First-principles data

According to r2SCAN, the (0001) surface of Zn<sub>3</sub>Pt<sub>3</sub>TiHf<sub>2</sub> (P6<sub>3</sub>/mmc) has a surface energy of 1.4 J m⁻².

According to r2SCAN, the (331) surface of L21 AlTiRu<sub>2</sub> has a surface energy of 2.7 J m⁻².

At the r2SCAN level, the (10-10) surface of SiC (P63) shows a surface energy of 2.6 J m⁻². Measurements on SiC (hexagonal, P63mc) find a mean surface energy of 3 J/m².

At the r2SCAN+rVV10 level, the (112) surface of PtKRb (Pnma) shows a surface energy of 0.4 J m⁻².

At the r2SCAN+rVV10 level, the (11-21) surface of GaZnCu<sub>2</sub>Si<sub>2</sub>P<sub>3</sub>S<sub>3</sub> (P3<sub>1</sub>) (remark: may be polar) shows a surface energy of 1.0 J m⁻².

At the r2SCAN level, the (211) surface of Sc<sub>4</sub>C<sub>3</sub> (I-43d) (remark: may be polar) shows a surface energy of 2.0 J m⁻².

According to r2SCAN+rVV10, the (110) surface of CoAsTe (P2<sub>1</sub>3) (NSP calculation) has a surface energy of 1.4 J m⁻².

At the r2SCAN+rVV10 level, the (111) surface of Ir<sub>3</sub>ScB (Pm-3m) shows a surface energy of 2.5 J m⁻².

At the r2SCAN+rVV10 level, the (100) surface of Tl<sub>2</sub>SiTe<sub>4</sub> (Pnma) shows a surface energy of 0.3 J m⁻².

According to r2SCAN+rVV10, the (11-20) surface of BiSbAsTe<sub>3</sub>SI (R3m) has a surface energy of 0.4 J m⁻².

According to r2SCAN+rVV10, the (112) surface of ordered Sn<sub>3</sub>As<sub>3.5</sub>P<sub>0.5</sub> (C2) (remark: may be polar) has a surface energy of 0.8 J m⁻².

At the r2SCAN level, the (112) surface of LiGaSn2N4 (I-42m) (remark: may be polar) shows a surface energy of 2.2 J m⁻².

According to r2SCAN+rVV10, the (40-41) surface of NF3 (R3m) has a surface energy of 0.1 J m⁻².

At the PBEsol level, the (211) surface of Cu<sub>5</sub>S<sub>2</sub>Cl<sub>3</sub> (C2) shows a surface energy of 0.2 J m⁻².

According to r2SCAN, the (100) surface of Ta3B2 (P4/mbm) has a surface energy of 3.5 J m⁻².

According to r2SCAN+rVV10, the (100) surface of Mg<sub>3</sub>As<sub>2</sub> (P4<sub>2</sub>/nmc) has a surface energy of 0.8 J m⁻².